Computed values

Compound  System  Theory  Remark  Result
hydroxylated (0001) surface of hexagonal La2O3 with 10.0 OH groups per square nanometer  band of the O-H stretch of OH bonded to three La (7 modes per cell), 1.2 nm² surface cell  GGA-PBEsol  one of several forms of this termination  average length of the stretching bonds 0.972 Å
β-Si3N4(0001) with 6.0 NH2/nm² and 6.0 NH/nm²  band of the antisymmetric Si-N stretch of N bonded to Hf and three Si (mixed with the Si-N stretch of NH bonded to Hf and Si; the lower in wavenumber of 2 such; one mode per cell) at the reacting site after the step N-Hf(NH2)(NMe2)2* + NH3 → N-Hf(NH2)2(NMe2)* + HNMe2 (earlier: Hf(NMe2)4 binds at N-H and loses NMe2 as HNMe2, then NH3 replaces the grafted group's NMe2 with NH2, releasing HNMe2), 1.5 nm² surface cell  rev-vdW-DF2  the product may have lower forms  average length of the stretching bonds 1.766 Å
α-cristobalite SiO2(101) slab bearing 4.9 single silanols (≡Si-OH) per square nanometer of surface  band of the symmetric Si-C stretch of CH3 bonded to Si (mixed with the symmetric Si-O stretch of O bonded to two Si; motion of the slab's own bonds; one mode per cell) at the reacting site after the step O-H* + SiMe3Cl → O-SiMe2Cl* + CH4, 1.6 nm² surface cell  rev-vdW-DF2  the product may have lower forms  average length of the stretching bonds 1.853 Å
dimerized Si(100) slab (2×1 reconstruction, one terminal H per dimer atom)  band of the Si-H stretch of SiH bonded to three Si (the higher in wavenumber of 2 such; 2 modes per cell) at the reacting site after the step Si-H* + Mo(NtBu)2(NMe2)2 → Si-Mo(NtBu)2(NMe2)* + HNMe2, 1.2 nm² surface cell  r²SCAN+rVV10  the product may have lower forms  average length of the stretching bonds 1.489 Å; Cartesian interatomic force constant along the bond 16.3 eV/Å²